According to LAK on r2SCAN geometries, an H atom (neighbours Ga at 1.57 Å (which has 3 O); nearest O at 2.75 and 2.81 Å) at an O vacancy holding one H (charge 0; as H on metal; the missing O was bonded to 2 Ga and 2 Zn; nearest metals Ga at 1.7 Å, Zn at 2.5 Å, Ga at 2.9 Å, In at 3.3 Å and Zn at 3.5 Å) in underdense amorphous InGaZnO₄ of density 5.24 g/cm³ (remark: not checked against measurements; a learned potential made the glass; this form is never the stable one in HSE06) has an isotropic ¹H hyperfine coupling of 18.3 MHz, a principal ¹H hyperfine value (smallest in size) of 15.6 MHz, a principal ¹H hyperfine value (middle in size) of 15.9 MHz and a principal ¹H hyperfine value (largest in size) of 23.4 MHz.

According to HSE06 on r2SCAN geometries, an H atom (neighbours Ga at 1.73 Å (which has 3 O), Zn at 1.73 Å (4 O); nearest O at 2.61 and 2.62 Å) at an O vacancy holding one H (charge 0; as H on metal; the missing O was bonded to 2 Ga and 1 Zn; nearest metals Ga at 1.8 Å, Zn at 2.0 Å, Ga at 2.4 Å, Zn at 2.5 Å and Zn at 3.1 Å) in amorphous In-Ga-Zn-O (In:Ga:Zn = 1:3:6) (remark: not checked against measurements; a learned potential made the glass; it may ionize in a larger cell; this form is never the stable one in HSE06) has an isotropic ¹H hyperfine coupling of 155 MHz, a principal ¹H hyperfine value (smallest in size) of 150 MHz, a principal ¹H hyperfine value (middle in size) of 151 MHz and a principal ¹H hyperfine value (largest in size) of 165 MHz.

At the r2SCAN meta-GGA level, an H atom (neighbours Zn at 1.69 Å (which has 3 O), In at 2.10 Å (4 O); nearest O at 2.75 and 2.83 Å) at an O vacancy holding one H (charge 0; as H on metal; the missing O was bonded to 2 In, 1 Ga and 1 Zn; nearest metals Zn at 2.1 Å, In at 2.2 Å, In at 2.2 Å, Ga at 2.2 Å and Zn at 3.4 Å) in amorphous In-Ga-Zn oxide (In:Ga:Zn = 2:1:3) (remark: not checked against measurements; a learned potential made the glass; this form is never the stable one in HSE06) shows an isotropic ¹H hyperfine coupling of 131 MHz, a principal ¹H hyperfine value (smallest in size) of 127 MHz, a principal ¹H hyperfine value (middle in size) of 129 MHz and a principal ¹H hyperfine value (largest in size) of 138 MHz.

At the r2SCAN meta-GGA level, an H atom (neighbours Zn at 1.80 Å (which has 3 O), Zn at 1.83 Å (4 O); nearest O at 2.32 and 2.42 Å) with the most spin in its sphere at interstitial H (charge 0; as H on metal; nearest metals Zn at 1.8 Å, Zn at 1.8 Å, Ga at 2.5 Å, Zn at 2.9 Å and Zn at 3.0 Å) in amorphous In-Ga-Zn-O (In:Ga:Zn = 1:1:2) (remark: a learned potential made the glass; the structure isn't a minimum in HSE06; this form is never the stable one in HSE06) shows an isotropic ¹H hyperfine coupling of 775 MHz, a principal ¹H hyperfine value (smallest in size) of 773 MHz, a principal ¹H hyperfine value (middle in size) of 774 MHz and a principal ¹H hyperfine value (largest in size) of 778 MHz.